Calculated properties

Within r²SCAN, monoclinic CdZnGe2O6 (#15) is found to have a minimum nearest-neighbour distance of 1.736 Å.

Within r2SCAN+rVV10, the (101) surface of tetragonal SrCo2Sb2 (#139) (8.0 Å thick) is found to have an E_surf of 0.92 J/m2.

Within EV93, a neutral In interstitial in La12Y3In (P4/mmm) (32-atom cell) is found to have a density of states N(E) averaged over approximately EF ± 0.4 eV of 1.383 states/eV per atom.

A neutral H interstitial in Sr4Zn3Si (Pmm2) (32-atom cell) was studied in r²SCAN, where its maximum change in position of a host atom equals 0.186 Å.

Substitutional tin on the phosphorus site (next to 4 Al) in rhombohedral In2Al5P3As4 (#160) (site fraction 1/9) was studied in LDA (remark: doubtful: it includes the strain energy of another functional's geometry), where its substitution energy equals 2.41 eV.

Within r²SCAN, tetragonal In2SbSe (#123) is found to have a density of states N(E) averaged over approximately EF ± 0.4 eV of 0.302 states/eV per atom.

Substitutional zirconium on the manganese site in cubic manganese aluminum (#221) (site fraction 1/16) was studied in r²SCAN, where its unit cell dimension a equals 3.065 Å, its mean dopant-site bond length (CN = 8) equals 2.761 Å and its ΔV/V (per-atom volumes) equals 3.435 %.

Within DD-RSH-CAM, substitutional sulfur on the nitrogen site (3-fold site) in orthorhombic SrN6 (#70) (site fraction 1/36) is found to have a theoretical max. energy gap near EF of 5.003 eV, a theoretical gap between the highest occupied and lowest unoccupied levels of 5.003 eV, a net μ_spin per cell of 1 μ_B and a highest spin moment of any atom of 0.230 μ_B.

Within PET-OMat-S+D3(BJ) (machine-learned potential), orthorhombic AuInTe2 (#49) (remark: doubtful: it relaxed to a cell whose proportions differ from the given one's by over 8%; without LO-TO splitting) is found to have a highest optical phonon frequency at Γ of 190 cm-1.

orthorhombic Y2CuTe (#63) was studied in PBEsol, where its Debye temperature from elastic constants equals 264.4 K.

Within PET-OMat-S (machine-learned potential), a neutral nickel vacancy in cubic Ni4AuIn (#216) (24-atom simulation cell, with respect to the elemental phases) is found to have a formation energy E_f of 0.68 eV.

Within HISS, the (110) surface of Mg3HfAu4 (P4/mmm) (11.4 Å film) is found to have a density of states N(E) averaged over approximately EF ± 0.2 eV of 0.373 states/eV per atom.

Within BEEF-vdW, a neutral zinc vacancy in triclinic Y8IrZn2 (#2) (33-atom supercell) is found to have a density of states N(E) averaged over approximately EF ± 0.4 eV of 0.983 states/eV per atom.

Within r²SCAN, P substituting for Se in Ba4BiSe2 (I41/amd) (1 in 8) is found to have a density of states N(E) averaged over approximately EF ± 0.4 eV of 0.609 states/eV per atom.

tetragonal PdTeI (#131) was studied in PBEsol, where its density of states N(E) averaged over approximately EF ± 0.4 eV equals 0.496 states/eV per atom.

Ir substituting for Nb in monoclinic AlNbO4 (C2/m) (16.7% Ir) was studied in PBEsol, where its net μ_spin per cell equals 2 μ_B.

Within r²SCAN, tetragonal ThRuSi3 (#107) is found to have a unit cell dimension a of 4.227 Å and a c-axis lattice parameter of 9.906 Å.

monoclinic Pt5PdTe12 (#12) was studied in r²SCAN, where its density of states N(E) averaged over approximately EF ± 0.4 eV equals 0.339 states/eV per atom.

A neutral Br vacancy in K4CdBr6 (R-3c) (44-atom cell, from the pure elements) was studied in PBEsol, where its formation energy E_f equals 3.20 eV.

The (001) surface of PdAuCu3 (C2/c) (6.5 Å film) was studied in SevenNet-l3i5 (machine-learned potential), where its E_surf equals 1.09 J/m2.

orthorhombic HfFe2Ni3 (#44) was studied in rVV10 (remark: doubtful: it includes the strain energy of another functional's geometry), where its heat of formation equals -0.22 eV per atom.

Within PET-OMat-S (machine-learned potential), the (10-11) surface of rhombohedral CaSn2Bi2 (#166) (3.9 Å thick) is found to have an E_surf of 0.50 J/m2.

The (110) surface of cubic YbIr (#221) (9.3 Å thick) was studied in HSE06 (remark: doubtful), where its density of states N(E) averaged over approximately EF ± 0.2 eV equals 1.123 states/eV per atom.

The (001) surface of Zr2IrP (P21/m) (21.2 Å film) was studied in PBEsol, where its E_surf equals 2.00 J/m2.

Within N12-SX, the (110) surface of orthorhombic MgVO3 (#63) (18.6 Å thick) is found to have an ionization energy of 5.43 eV.

Substitutional niobium on the hafnium site (next to 12 Al, 1 Hf and 3 Ti) in rhombohedral Hf3TiAl8 (#160) (site fraction 1/12) was studied in HSE06, where its substitution energy equals 0.60 eV.

Within HSEsol, hexagonal nickel dioxide (#186) is found to have a theoretical Eg^dir of 2.766 eV.

Within PBEsol, the (100) surface of tetragonal BaAg2Sn2 (#139) (7.2 Å thick) is found to have a density of states N(E) averaged over approximately EF ± 0.2 eV of 0.624 states/eV per atom.

Within HSE06, monoclinic Na4Y2ScInSe8 (#12) is found to have an atomic volume of 24.6 A^3/atom.

The (001) surface of rock-salt plutonium monoantimonide (12.3 Å thick) was studied in PBEsol, where its total magnetic moment per atom equals 2.51 μ_B/atom.

orthorhombic Mn4GaGe (#63) was studied in HISS, where its density of states N(E) averaged over approximately EF ± 0.4 eV equals 0.229 states/eV per atom, its spin polarization P close to the Fermi level equals 5.27 % and its highest spin moment of any atom equals 4.325 μ_B.

Within r2SCAN+SOC, the (010) surface of orthorhombic Au3Sb2 (#55) (16.8 Å thick) (remark: doubtful: it includes the strain energy of another functional's geometry) is found to have an E_surf of 0.48 J/m2.